First-principles data

We ran ωB97X-D3(BJ) on gaseous Si(OH)4 (name: tetrahydroxysilane) and found that its zero point energy (ZPE) is 1.586 eV.